First-principles data

[rSCAN] NiAs-type AlAs in P63/mmc: density of states N(E) averaged over approximately EF ± 0.2 eV = 0.149 states/eV per atom, energy relative to zinc blende = 322.0 meV atom⁻¹
[PET-OMat-S (machine-learned potential)] Zr5CN4 in R-3m, +0.8% biaxial strain in the (10-10) plane: volume per atom = 12.5 Å^3/atom